W2Mn3Si [P63/mmc], -2.4% uniaxial strain along [0001]; AM05; net magnetization: 0.61 μ_B/atom
ferroelectric orthorhombic HfO2; DFT (PBE); calculated band gap E_g: 4.35 eV; vs experiment: HfO2 (phase not stated): band gap 5.8 eV (approximate value)
monoclinic Ru2GeSi [P2_1], P = 3 GPa; DFT (PBEsol); maximum first-shell Si–neighbour separation r_max: 2.980 Å; volumetric strain: -1.341 %
Ni2Cu [P-3m1]; EAM (force field); volume per atom: 11.3 A^3/atom
monoclinic MgCdSn2O4 [Pm]; PBE0@PBE; calculated band gap E_g: 2.09 eV
monoclinic HfPtS4 [P2/m]; TASK; harmonic mean of the directional hole effective masses: 0.619 m_e
trigonal MgCdS2 [P3m1]; PET-OMAD-S (machine-learned potential); B_0: 57 GPa
hexagonal KMo3Te3 [P6_3/m]; DFT (LDA); calculated band gap E_g: 0.00 eV
rhombohedral KCd4P3 [R-3m], +3% (0001) biaxial strain; DFT (r2SCAN) (remark: doubtful: the gap is so narrow that the bands may be crossed or inverted); calculated E_g^dir: 0.097 eV
monoclinic ZrTa2C3 [C2/m], C2/m ordering, 50% unlike pairs; DFT (PBEsol); DOS within ~0.4 eV of E_F: 0.294 states/eV per atom
rhombohedral ZnSnO3 [R32]; DFT (PBEsol); B_0: 171 GPa
Nb2CN [R-3m], +2% biaxial strain in the (10-10) plane; PET-OMat-S (machine-learned potential); volume per atom: 11.6 A^3/atom